Computed values

Formula, Space group, Case, Method, Remark, Surface energy γ [J/m2]
(011) Be2Mn2Al3Ir5Se16 surface, P2/m, -, DFT (r2SCAN), perhaps lowered by a distortion, 0.77
(11-20) 4H polytype of InSb surface, -, -, DFT (r2SCAN), -, 0.42
(010) Au2Hg surface, Immm, -, r2SCAN+rVV10, -, 0.97
(11-20) LuCu6Ta7O22 surface, R-3, -, r2SCAN+U, -, 1.05
(11-1) Cs4PrDy2BiS8 surface, C2/m, -, DFT (r2SCAN), -, 0.32
Na2TiF6, R3, (0001) surface, DFT (r2SCAN), may be polar, 0.78
(112) Cs2AlTi2BO8 surface, I-42d, -, DFT (r2SCAN), -, 0.70
(10-11) V6MnFe3 surface, R-3m, -, DFT (r2SCAN), -, 2.69
(100) BaMnFeF7 surface, P2_1/c, -, r2SCAN+U, -, 0.53
V3AlH, P42/mnm, (101) surface, DFT (r2SCAN), -, 2.17
(010) TiTaO4 surface, Cmm2, -, DFT (PBEsol), -, 0.60
Ca5YPbCBiO, Pmmm, (110) surface, DFT (r2SCAN), -, 0.94